First-principles data

lone Cu adatom on Cu(100) strained biaxially by −3% by r2SCAN+rVV10 → d_min(adatom–Cu) at the lowest-energy adsorption site 2.39 Å, height above the topmost atom of the clean surface at the most stable adsorption site 1.66 Å, Bader charge at the preferred adsorption site -0.01 e, adatom spin moment magnitude (Hirshfeld) at the preferred adsorption site 0.00 Bohr magnetons